{"compound": "amorphous indium gallium zinc oxide with an atomic ratio of In:Ga:Zn = 3:1:1", "system": "Ga atom (neighbours O at 1.83, 1.88, 2.08 and 2.25 Å; H at 1.66 Å; nearest metal In at 3.09 Å; 1.66 Å from the defect) at an O vacancy holding one H (charge +1; as H on metal; the missing O was bonded to 2 In and 1 Ga; nearest metals Ga at 1.8 Å, In at 2.1 Å, In at 2.6 Å, In at 3.2 Å and In at 3.7 Å)", "method": "r²SCAN", "remark": "not checked against measurements; a learned potential made the glass; without the cell's charged background, about 0.2 eV higher per unit of positive charge; with the core hole its sign may differ", "initial-state Ga 1s binding-energy shift (relative to its element's mean in the defect-free film) [eV]": 0.82, "initial-state Ga 1s binding-energy shift (relative to the same atom without the defect) [eV]": 0.65}
{"compound": "hydroxylated monoclinic HfO2(-111), with 2.3 terminal OH, 2.3 bridging OH and 2.3 H2O per nm²", "system": "surface O atom (bonded to H and Hf, and to Si of the adsorbate; accepting an H bond from O, donating an H bond to Cl; 0.1 Å above the adsorbate-free surface's top heavy atom) beside reacted Si2Cl6 (split into Cl4Si2 (on O) and 2 × Cl (on Hf)), coverage 0.76 per nm²", "method": "r2SCAN ΔSCF on r2SCAN+rVV10 geometries", "remark": "its lab check passed, but had no case like this; other products may be lower", "core-level O 1s binding energy (from the vacuum level of the adsorbate-free surface, calibrated to one measured line) [eV]": 537.32, "core-level O 1s binding-energy shift (relative to the substrate's own line) [eV]": 2.58, "initial-state part of the O 1s shift (relative to the substrate's own line) [eV]": 1.53, "final-state (screening) part of the O 1s shift (relative to the substrate's own line) [eV]": 1.05}
{"compound": "gallium(III) phosphide (GaP)", "system": "Si(Ga)-N(P), charge 0, spin 1/2, about Cs symmetry, nucleus: P with 4 Ga at 2.36 to 2.38 Å, 6.13 Å from the atom with the most spin, mean of 2 alike", "method": "r2SCAN on HSE06 geometries", "remark": "probably depends on the cell's size; the isotropic part lacks core polarization", "isotropic ³¹P hyperfine coupling a [MHz]": 89.1, "axial ³¹P hyperfine coupling b (A∥ = a + 2b) [MHz]": 2.83}
{"compound": "a-HfO₂/a-SiO₂ stack", "system": "Hf atom (bonded to 8 O at 2.10 to 2.42 Å; 4.6 Å from the defect's centre; 2.0 Å into the amorphous HfO2 from the interface) at interstitial O (charge +2; 5.4 Å into the amorphous HfO2 from the interface) in a stack", "method": "PBEsol ΔSCF on HSE06 geometries", "remark": "atoms' shifts narrowly missed their lab check; one small model of the interface; includes a wider rearrangement of the stack; the frozen core made Hf's shifts 21% too large in test molecules", "core-level Hf 4f binding-energy shift (relative to the mean line inside the amorphous HfO2 without the defect) [eV]": 0.39, "initial-state part of the Hf 4f shift (relative to the mean line inside the amorphous HfO2 without the defect) [eV]": 0.42, "final-state (screening) part of the Hf 4f shift (relative to the mean line inside the amorphous HfO2 without the defect) [eV]": -0.03}